Computed values

Calculations on In_Sn (next to 2 S and 4 Se) in monoclinic ZrSn3S4Se4 (Cm, monoclinic) (1 of 6 replaced) with DFT-PBEsol yield a substitutional energy of 0.32 eV.
Calculations on rhombohedral Pd3AuBi2Sb6 (R-3, rhombohedral) with DFT-PBEsol yield a frequency of the lowest Γ-point optical mode (negative values denote imaginary frequencies) of 38.15 cm^-1.